First-principles data

Within r²SCAN, Ag<sub>2</sub>Sb<sub>2</sub>Se<sub>3</sub>S<sub>3</sub> (Cm, #8) (remark: doubtful: the cell and its end members may not have kept one structure) is found to have a mixing energy relative to AgSbSe<sub>3</sub> and AgSbS<sub>3</sub> in the Cmcm structure of 8.986 meV atom⁻¹.